First-principles data

At the r2SCAN meta-GGA level, N_i point defect near the SiO2-on-Si3N4 interface (1.7 Å into the amorphous SiO2 from interface 1, bonded to 3 Si at charge +1, bonded to 2 Si at charge -3, Fermi level at the VBM of amorphous Si3N4, against N2 molecules) (remark: one site in one model; includes a wider rearrangement of the stack; the defect moves or rebonds away from this site; not converged with the cell's size; its depth differs with its charge; not checked against measurements) shows a formation energy (charge -2) of 5.98 eV and a formation energy (charge -3) of 6.47 eV.
At the r2SCAN meta-GGA level, TaC (space group Fm-3m) (in shear on (110) along [1-10], other stresses relaxed) (remark: past the first instability in r2SCAN) shows a strain energy (at 10.5% shear strain) of 111.8 meV/atom, a strain energy (at 14% shear strain) of 189.3 meV/atom, a strain energy (at 17.5% shear strain) of 278.2 meV/atom, a strain energy (at 19.8% shear strain) of 338.3 meV/atom, a strain energy (at 21% shear strain) of 371.4 meV/atom and a strain energy (at 22.8% shear strain) of 417.9 meV/atom.
At the DD-PBE0 on r2SCAN geometries level, an extra Ge atom in amorphous SiOₓ with x = 1.5 (charge +2, Fermi level at mid-gap, mean over cells' lowest sites) (remark: not checked against measurements; the glass is a bond-switching model) shows a solution energy (against a free Ge atom) of 1.49 eV.
According to r2SCAN meta-GGA, a Bi substitutional on Si in Ni3 Si1 (space group Pm-3m) has a Bader charge of Bi of 0.43 e, a magnetic moment of Bi of 0 μB, a relaxation volume of 12.6 Å³ and a shortest Bi-Ni distance of 2.57 Å.
At the HSE06 on r2SCAN geometries level, an O atom (bonded to 4 In; 4.00 Å from the defect) at interstitial H (charge -1; as a hydroxyl; nearest metals In at 2.6 Å, In at 2.7 Å, In at 2.7 Å, In at 2.9 Å and In at 3.5 Å) in non-crystalline In2O3 (remark: such values missed their lab check; a learned potential made the glass; it may ionize in a larger cell; metals trap two of the electrons, and in HSE06 such forms are almost never as stable as charge +1; includes a lasting rearrangement of the glass; the sign means little, as η is near 1) shows a quadrupole coupling C_Q of ¹⁷O of -2.96 MHz.
According to r2SCAN meta-GGA, a Se substitutional on C in 4H-SiC (4H phase, q = +2, C lattice site with 4 C–Si distances of 1.89 Å) (remark: such values missed their lab check) has an initial-state C 1s binding-energy shift from the perfect crystal (mean over 9 atoms 3.1 Å from the defect's centre) of 0.91 eV and an initial-state C 1s binding-energy shift from the perfect crystal (mean over 3 atoms 3.2 Å from the defect's centre) of 0.93 eV.
According to harmonic transition-state theory on RPBE//rev-vdW-DF2, the reaction Rh(cod)(Cp)* → Rh(Cp)* + cod* on Rh(211) precovered with 7.9 O per nm² (1.78 nm² cell, cod: 1,5-cyclooctadiene) (remark: the surface itself rearranges; the layer rearranges into a higher form than its reference, and a lower one may exist; an adsorbate's ring lies on the surface, and has nearly left its metal; DFT didn't follow the whole path; may be too fast, as any rise to the separated fragments isn't counted; the reactant is unbound in this method, so this means little) has a log10 of the forward rate constant in s⁻¹ (200 °C) of 13.0, a log10 of the forward rate constant in s⁻¹ (300 °C) of 13.1 and a log10 of the forward rate constant in s⁻¹ (400 °C) of 13.1.
At the transition-state theory on r2SCAN+rVV10 level, the reaction Na-O + NH3 → Na-NH2 + H-O of one molecule with one Na-O bond in glassy Na2Si2O5 (one representative site: d(Na–O) = 2.24 Å, attacked Na neighbors 5 O, leaving O neighbors 1 Si + 3 Na, ∠Na–O–X = 86°, 116°, 120° from this bond) (remark: not checked against measurements; a learned potential made the glass; other bonds change too; the search is unsure in glasses with a metal; the attacked bond doesn't fully break; includes a lasting rearrangement of the glass; a higher saddle may lie on the way; no tunnelling or back reaction) shows a log10 of the rate per bond in s⁻¹ (in equilibrium with the gas at 1 bar, 400 °C) of -7.6 and a log10 of the rate per bond in s⁻¹ (in equilibrium with the gas at 1 bar, 900 °C) of -2.0.